According to HISS, an O vacancy with added N near the interface of amorphous Al2O3 on bixbyite In2O3(001) (5.2 Å into the amorphous Al2O3 from interface 1) (remark: one site in one model; the passivant doesn't stay bonded at the defect; includes a wider rearrangement of the stack; its depth differs with its charge; the same calculation in HSE06 missed its lab check) has an ε(+5/+4) above EV of bixbyite In2O3 of 1.55 eV.